[HSE06] NbSi2C3 (No. 119) (remark: doubtful: it includes the strain energy of another functional's geometry): E_f = 0.09 eV per atom
[PBEsol] RhNiSb (P4/nmm) (remark: without LO-TO splitting): top zone-centre optical mode = 258 1/cm